First-principles data

1. amorphous In-Ga-Zn oxide (In:Ga:Zn = 1:4:1), Ga atom (bonded to 5 O; 3.58 Å from the defect) at an O vacancy holding one H (charge -1; as H on metal; the missing O was bonded to 1 In, 2 Ga and 1 Zn; nearest metals Zn at 2.1 Å, In at 2.2 Å, Ga at 2.2 Å, Ga at 2.8 Å and Zn at 3.1 Å): r²SCAN (remark: such values missed their lab check; a learned potential made the glass; it may ionize in a larger cell; metals trap two of the electrons, and in HSE06 such forms are almost never as stable as charge +1) nuclear quadrupole coupling constant C_Q of ⁷¹Ga -11.1 MHz, η (EFG) 0.58
2. amorphous In-Ga oxide (In:Ga = 1:1), Ga atom (with a share of the trapped electrons; neighbours O at 1.89, 1.91 and 1.93 Å; nearest metal Ga at 2.58 Å; 1.56 Å from the defect) at an O vacancy holding one H (charge -1; as H on metal; the missing O was bonded to 1 In and 2 Ga; nearest metals Ga at 1.6 Å, Ga at 1.6 Å, In at 2.3 Å, In at 3.4 Å and Ga at 3.6 Å): HSE06 on r2SCAN geometries (remark: such values missed their lab check; a learned potential made the glass; metals trap two of the electrons, and in HSE06 such forms are almost never as stable as charge +1) nuclear quadrupole coupling constant C_Q of ⁷¹Ga 26.1 MHz, η (EFG) 0.59
3. amorphous In-Ga-Zn oxide (In:Ga:Zn = 4:1:1), Ga atom (bonded to 4 O at 1.82 to 1.87 Å) (the 2nd highest in coupling of 3 such), defect-free, quenched sample 5: LAK on r2SCAN geometries (remark: such values missed their lab check; a learned potential made the glass) nuclear quadrupole coupling constant C_Q of ⁷¹Ga 6.6 MHz
4. amorphous In-Ga oxide (In:Ga = 1:2), Ga atom (bonded to 4 O at 1.84 to 1.90 Å), defect-free, quenched sample 6: LAK on r2SCAN geometries (remark: such values missed their lab check; a learned potential made the glass) nuclear quadrupole coupling constant C_Q of ⁷¹Ga 12.8 MHz
5. gallium zinc oxide (amorphous, 5 Ga per 1 Zn), Ga atom (bonded to 4 O at 1.82 to 1.90 Å) (the higher in coupling of 2 such), defect-free quenched configuration #5: r2SCAN with semicore states (remark: such values missed their lab check; a learned potential made the glass) nuclear quadrupole coupling constant C_Q of ⁷¹Ga 20.1 MHz
6. amorphous Ga2O3, Ga atom (bonded to 5 O; 3.34 Å from the defect) at an O vacancy holding two H (charge +2; as one H on metal and a hydroxyl; the missing O was bonded to 3 Ga; nearest metals Ga at 1.9 Å, Ga at 2.3 Å, Ga at 2.5 Å, Ga at 2.7 Å and Ga at 2.9 Å): LAK on r2SCAN geometries (remark: such values missed their lab check; a learned potential made the glass) nuclear quadrupole coupling constant C_Q of ⁷¹Ga 9.7 MHz
7. amorphous Ga-Zn oxide (Ga:Zn = 1:1), Ga atom (bonded to 4 O; 3.79 Å from the defect) at an O vacancy (charge 0; the missing O was bonded to 2 Ga and 1 Zn; nearest metals Ga at 1.6 Å, Zn at 1.7 Å, Ga at 2.8 Å, Zn at 3.0 Å and Ga at 3.2 Å): LAK on r2SCAN geometries (remark: such values missed their lab check; a learned potential made the glass; the sign means little, as η is near 1) nuclear quadrupole coupling constant C_Q of ⁷¹Ga 13.7 MHz
8. gallium zinc oxide (amorphous, 1 Ga per 5 Zn), Ga atom (bonded to 4 O at 1.79 to 1.93 Å), defect-free quenched configuration #7: r2SCAN with semicore states (remark: such values missed their lab check; a learned potential made the glass) nuclear quadrupole coupling constant C_Q of ⁷¹Ga -24.7 MHz